Task: estimate the r²SCAN result for NbZr₂C₃ (Pnma).
Answer: interband ε2 (0.5 eV) 41, interband ε2 (0.75 eV) 13, interband ε2 (1 eV) 8.1, interband ε2 (1.25 eV) 6.5, interband ε2 (1.5 eV) 6.2 and interband ε2 (2 eV) 8.7

Task: estimate the r²SCAN result for Nb₂Se₃ (P2₁/m).
Answer: interband ε2 (0.5 eV) 32, interband ε2 (0.75 eV) 19, interband ε2 (1 eV) 16, interband ε2 (1.25 eV) 10, interband ε2 (1.5 eV) 6.8 and interband ε2 (2 eV) 11

Task: estimate the r²SCAN result for Al₂NiZr (R-3m).
Answer: interband ε2 (3 eV) 14 and interband ε2 (5 eV) 11

Q: What does r²SCAN give for MgCu5 (C2/m)?
A: The interband ε2 (0.5 eV) is 67, the interband ε2 (0.75 eV) is 17, the interband ε2 (1 eV) is 7.8, the interband ε2 (1.25 eV) is 4.9, the interband ε2 (1.5 eV) is 3.4 and the interband ε2 (2 eV) is 3.7.